[DFT-LDA] NbNiGe (Pnma, no. 62), (100) face, 9.4 Å slab (remark: doubtful: it includes the strain energy of another functional's geometry): surface energy σ = 3.12 J/m2
[DFT (PBEsol)] MgWPd6 (P4/mmm, no. 123), neutral magnesium on the palladium site (next to 2 Mg, 8 Pd and 2 W), relative to the pure elements, supercell of 32 atoms: E_form = 0.44 eV
[HSE06 hybrid DFT] IrPt4Ni5 (P4/mmm, no. 123), (101) face, 10.6 Å slab (remark: doubtful: it includes the strain energy of another functional's geometry): surface energy σ = 1.80 J/m2
[EAM (force field)] Ta10MoWCo8 (I4/mmm): mean atomic volume = 14.8 Å3/atom
[DFT-LDA] In2AlAs3 (P-3m1, no. 164), neutral arsenic vacancy (next to 6 In), relative to the pure elements, supercell of 24 atoms (remark: doubtful: it includes the strain energy of another functional's geometry): E_form = 0.49 eV
[HISS] Nb4InGaB2 (P-6m2, no. 187), mercury substitutional on gallium, site fraction 1/4: density of states within about 0.4 eV of the Fermi energy = 0.225 states/eV per atom
[r²SCAN+D4] gunningite (H2ZnSO5), neutral hydrogen vacancy, relative to the pure elements, supercell of 36 atoms (remark: doubtful: it includes the strain energy of another functional's geometry): E_form = 3.30 eV
[AM05] ScTiCu4GaAl (P4/mmm), Pb substituting for Al, 1 in 4 (remark: doubtful: it includes the strain energy of another functional's geometry): substitutional energy = 1.73 eV